Calculated properties

zinc-blende BN, +1.2% [001] uniaxial strain / AM05 / lowest zone-centre optic mode frequency (negative when imaginary) 1037 cm-1
Cs2Ga2As2O [C2/m], +6.75% shear strain between [100] and [010] / PBE0 / lowest zone-centre optic mode frequency (negative when imaginary) 45.75 cm-1
monoclinic At4La4OSe3 [Cm] / r2SCAN+D3(BJ) / lowest zone-centre optic mode frequency (negative when imaginary) -78.49 cm-1
hexagonal NbPt2 [P6/mmm], at 12 GPa / r²SCAN / lowest zone-centre optic mode frequency (negative when imaginary) 37.46 cm-1
tetragonal PbTi2Zn [P4/mmm] / r²SCAN / lowest zone-centre optic mode frequency (negative when imaginary) 124.6 cm-1
Mg2Cd2HgTe5 [R3m], -3.6% biaxial strain in the (0001) plane, other dimensions held / PET-OMat-S (machine-learned potential) / lowest zone-centre optic mode frequency (negative when imaginary) 14.56 cm-1
rhombohedral Br2CsK [R-3m], at 1 GPa / HSE12 / lowest zone-centre optic mode frequency (negative when imaginary) 65.71 cm-1
orthorhombic AsCuTe [Pmn21] / SevenNet-0 (machine-learned potential) / lowest zone-centre optic mode frequency (negative when imaginary) 36.93 cm-1
tetragonal InIrRhTi [I-4m2], (001)-plane biaxial strain: +0.5% / PET-OMAD-S (machine-learned potential) / lowest zone-centre optic mode frequency (negative when imaginary) 137.1 cm-1
TiSnPtS6 [R3] / vdW-DF-C09 / lowest zone-centre optic mode frequency (negative when imaginary) -41.49 cm-1
cubic Al2NiPt [Fm-3m] / GAM / lowest zone-centre optic mode frequency (negative when imaginary) 146.8 cm-1
rhombohedral CaPbS2 [R-3m] / WC / lowest zone-centre optic mode frequency (negative when imaginary) 86.10 cm-1